Simulation summary

Task: estimate the phonons alone in PBEsol, with the spins held in order, at 300 K result for cubic Fe2RhGe (F-43m).
Answer: phonon-limited mean free path of electrons at 300 K 9.9 nm and phonon-limited resistivity at 300 K 18.54 μΩ cm

Q: What does r2SCAN meta-GGA give for tetragonal VSeCl (I-4m2)?
A: The bulk modulus is 41 GPa.

Task: estimate the r2SCAN meta-GGA result for rhombohedral Ac4GeSe3 (R-3m).
Answer: volume 32.8 Å³/atom

Task: estimate the Boltzmann equation in r²SCAN+rVV10 result for trigonal Cu7Te4 (P-3m1).
Answer: mean width of the phonons, as a share of their frequency, in r2SCAN with dispersion forces at 300 K 10.0 %